r²SCAN+rVV10 run on In4TiSe2S6 [R3m] finished: D_calc = 4.64 g/cm³, formation energy with respect to competing phases = 44 meV/atom, cohesive energy = 3.90 eV per atom